When a C atom (in a molecule with no bond to the surface; bonded to 3 H and C) of intact adsorbed EtCOOH on α-cristobalite SiO2(101) with 2.4 OSiMe3 and 2.4 OH per nm² (coverage 0.61 per nm²) is calculated with r²SCAN+rVV10 (remark: one of several forms of this termination; at best metastable, as a reacted form is lower), the bond length C-H is 1.09 Å, the bond length C-C is 1.52 Å and the height above the adsorbate-free surface's top heavy atom is 0.8 Å.
We ran r²SCAN+rVV10 on a C atom (bonded to 3 H and Al; one of 2 alike) of intact adsorbed AlMe2(OiPr) on F-terminated amorphous Al₂O₃ (7.2 F nm⁻²) (coverage 0.90 per nm²) (remark: one small patch, and a learned potential made the glass; the surface is metastable, as it has a lower form; a bond of the surface opens) and found that its bond length C-H is 1.09 Å, its bond length C-Al is 1.95 Å and its height above the adsorbate-free surface's top heavy atom is 1.0 Å.
When a C atom (bonded to H and 2 C, and to Zr of the surface) of intact adsorbed MgCp2 on hydroxylated m-ZrO₂(1̄11) slab with 4.5 bridge-bonded OH per nm² of surface (coverage 0.75 per nm²) is calculated with r²SCAN+rVV10 (remark: partly dissociated, with a bond stretched by over 18%; a bond of the surface opens), the bond length C-H is 1.09 Å, the bond length C-C is 1.43 Å, the bond length C-Zr (to the surface) is 2.68 Å and the height above the adsorbate-free surface's top heavy atom is 1.4 Å.
When a C atom (bonded to H and 2 C, and to 3 Mo of the surface) of intact adsorbed Ru(EtCp)2 on uncovered (110) face of molybdenum (coverage 0.89 per nm²) is calculated with r²SCAN+rVV10 (remark: partly dissociated, with a bond stretched by over 18%), the bond length C-H is 1.11 Å, the shortest bond length C-C is 1.48 Å, the longest bond length C-C is 1.55 Å, the shortest bond length C-Mo (to the surface) is 2.38 Å, the longest bond length C-Mo (to the surface) is 2.52 Å and the height above the adsorbate-free surface's top heavy atom is 1.9 Å.